Calculated properties

the reaction Al(dmap)I2* → AlI2* + dmap* on Al-terminated θ-CuAl2(001) (dmap: 1-dimethylamino-2-propoxide) was studied in rev-vdW-DF2 (remark: DFT didn't follow the whole path), where its Al-N bond length in the transition state (breaking bond) equals 2.81 Å, its TS imaginary mode frequency with a frozen slab (absolute value) equals 52 cm^-1, its net QTAIM charge on the adsorbate in the transition state equals -1.44 e and its ΔZPE‡ (forward) equals -0.07 eV.
Within rev-vdW-DF2, Al(N(CH3)2)(acac)* dissociation into Al(acac)* and N(CH3)2* on Al/Ni-terminated NiAl(110) (acac: acetylacetonate) is found to have an Al-N bond length in the transition state (breaking bond) of 4.06 Å, a TS imaginary mode frequency with a frozen slab (absolute value) of 14 cm^-1, a net QTAIM charge on the adsorbate in the transition state of 0.27 e and a ΔZPE‡ (forward) of -0.05 eV.
Within rev-vdW-DF2, Al(N(CH3)2)2(acac)* → Al(N(CH3)2)(acac)* + N(CH3)2* on the Al/Co-terminated CoAl(110) surface (acac: acetylacetonate) (remark: the program warned about an electronic state) is found to have an Al-N bond length in the transition state (breaking bond) of 2.52 Å, a TS imaginary mode frequency with a frozen slab (absolute value) of 168 cm^-1, a net QTAIM charge on the adsorbate in the transition state of -1.13 e and a ΔZPE‡ (forward) of -0.09 eV.
Within rev-vdW-DF2, the reaction AlH3(N(CH3)3)* → AlH3* + N(CH3)3* on Al-terminated Al3Ti(110) is found to have an Al-N bond length in the transition state (breaking bond) of 2.77 Å, a TS imaginary mode frequency with a frozen slab (absolute value) of 50 cm^-1, a net QTAIM charge on the adsorbate in the transition state of -0.91 e and a ΔZPE‡ (forward) of -0.05 eV.